Compound & Symmetry & System & Method & Remark & Result \\
\hline
Rh2Sb & Pnma & (100) facet, 5.7 Å thick & DFT-r2SCAN & - & average nearest-neighbour interatomic distance 2.582 angstrom; film thickness (nucleus to nucleus) 4.188 angstrom; shortest interatomic distance d_min 2.513 angstrom \\
Sc6PtSeS & P-6 & - & MS0 & - & DOS near E_F (about ±0.4 eV) 0.964 states/eV per atom; Sc6PtSe2–Sc6PtS2 mixing energy (P-62m endmembers as reference) 1.895 meV/atom \\
Au3BaSi & I4mm & Au-site Li (9-fold site), 1 in every 15 substituted & optB88-vdW & - & DOS near E_F (about ±0.4 eV) 0.385 states/eV per atom \\
chalcopyrite zinc tin arsenide & I-42d & As-site Ge, 1 in every 16 substituted & MACE-MPA-0 (machine-learned potential) & - & ΔE_sub 0.69 eV \\
ordered Sn0.4Si0.2Ge0.4 & C2/m & (100) facet, 9.4 Å thick & vdW-DF-cx & doubtful: it includes the strain energy of another functional's geometry & E_surf 0.76 J/m² \\
FrAgS & Cmcm & neutral Fr vacancy, 24-atom cell, from the pure elements & DFT-r2SCAN & - & formation energy 3.09 eV \\
c-zirconium(IV) nitride & I-43d & Zr-site Li, 1 in every 12 substituted & B3PW91 & - & calculated E_LUMO − E_HOMO 0.000 eV \\
PdIn & Pm-3m & Ti substituting for In, 6.25% Ti & DFT-r2SCAN & - & DOS near E_F (about ±0.4 eV) 0.418 states/eV per atom \\
IrMoO6 & P4/mnc & Ir-site Os, 1 in every 4 substituted & DFT-PBEsol & - & DOS near E_F (about ±0.4 eV) 0.344 states/eV per atom \\
CrInS3 & Cmc2_1 & atomically thin sheet, 2-layer & HSE12s & - & calculated energy band gap 2.07 eV \\
Ca2YCu9 & C2/m & - & EV93 & - & DOS near E_F (about ±0.4 eV) 0.516 states/eV per atom \\
HfMoZnZr & P4mm & (110) facet, 9.5 Å thick & r²SCAN+SOC & - & vacuum work function 4.36 eV \\
Co2Fe4Ti7 & C2/m & - & SevenNet-0 (machine-learned potential) & - & volume per atom 13.4 Å³/atom \\
SrTe & P63/mmc & (11-20) surface, 11.5 Å film & DFT-r2SCAN & - & E_surf 0.60 J/m² \\
tetragonal palladium(II) oxide & - & O-site P, 1 in every 16 substituted & r²SCAN+D3(BJ)-ATM & - & ΔE_sub 0.99 eV \\
Ca3Se4Sn & P4/mmm & (110) facet, 11.8 Å thick & DFT-r2SCAN & - & calculated smallest valence-to-conduction band gap at the same k-point 1.772 eV \\
AgGeSc & P-6m2 & (11-20) facet, 6.5 Å thick & vdW-DF-cx & - & vacuum work function 4.04 eV \\
Y5CS5 & C2/m & (100) surface, 17.2 Å film & HSE12 & - & DOS near E_F (about ±0.2 eV) 0.208 states/eV per atom \\
Pt5W & R32 & neutral vacancy on the Pt sublattice (next to 10 Pt and 2 W), 24-atom simulation cell & DFT-r2SCAN & - & mean radial displacement of the defect's first coordination shell (positive outward) -0.054 angstrom; largest atomic shift in the host crystal 0.107 angstrom \\
β-aluminum titanate & Cmcm & Ti-site Mn, 1 in every 6 substituted & DFT-HSE06 & - & calculated width of the largest electronic gap close to E_F 3.522 eV; calculated E_LUMO − E_HOMO 3.522 eV; net spin magnetization integrated over the cell 3 μ_B; highest spin magnetic moment among all atomic sites 2.670 μ_B \\
S12W2Y5 & C2/m & - & DFT-r2SCAN & - & mass per unit volume 4.598 g/cc; average nearest-neighbour interatomic distance 2.550 angstrom; a-axis length 14.90 angstrom; lattice parameter b 6.866 angstrom; c-axis lattice parameter 8.869 angstrom; lattice parameter β (conventional cell) 107.7 degrees \\
BeOsSi & I4mm & - & DFT-r2SCAN & - & direction-averaged hole mass m_h (harmonic mean) 0.298 mₑ \\
BiGaHf2Pt2 & - & slab cut parallel to the (110) plane, around 9 angstroms thick, outermost bismuth swapped out for phosphorus & SG4 & - & vacuum work function 4.05 eV \\
As2Cs2Ga2O & C2/m & (110) facet, 3.8 Å thick & r²SCAN+D4 & - & E_surf 0.34 J/m² \\
Ga2NiY & Cmcm & - & PBEsol+DMFT & - & largest lasting magnetic moment of any d shell in the paramagnetic regime 0.000 μ_B; instantaneous d-shell moment (maximum over sites) 1.008 μ_B; m*/m_band 1.074 \\
MnFeSi2 & P21 & neutral Mn vacancy, 32-atom cell & DFT-r2SCAN & - & DOS near E_F (about ±0.4 eV) 0.456 states/eV per atom; spin polarisation near the Fermi level -41.56 %; net spin magnetization integrated over the cell 22.08 μ_B; highest spin magnetic moment among all atomic sites 2.463 μ_B \\
stannite CdCu2SiTe4 & I-42m & Cd-site Ta, x_Ta = 20% & DFT-r2SCAN & - & calculated E_LUMO − E_HOMO 0.195 eV \\
Al2B2Co3 & Cmmm & - & BEEF-vdW & - & DOS near E_F (about ±0.2 eV) 0.640 states/eV per atom \\
CoFePt2 & I4/mmm & - & DFT-PBEsol & - & magnetization M 1.37 μB per atom \\
PtSe3TaTe & Cm & atomically thin sheet, 2-layer & MS0 & - & DOS near E_F (about ±0.2 eV) 0.533 states/eV per atom \\
Mg2Rh & I4/mcm & Mg-site Cd, 1 in every 16 substituted & DFT-PBEsol & - & ΔE_sub 0.26 eV \\
CsFeF4 & P4/nmm & Ba substituting for Cs (site 2 of 2), 1 in 4 & DFT-r2SCAN & not the ground state & net spin magnetization integrated over the cell 19 μ_B; highest spin magnetic moment among all atomic sites 4.172 μ_B \\